Simulation summary

α-cristobalite SiO2(101) with 4.9 single silanols per nm², band of the O-H stretch of weakly hydrogen-bonded OH bonded to Si (one mode per cell) at the reacting site before the step O-HfCl3* + H2 → O-HfHCl2* + HCl (earlier: HfCl4 binds at O-H and loses Cl as HCl), 1.6 nm² cell by HSE06-D3(BJ) -> bond length averaged over the stretching bonds 0.959 Å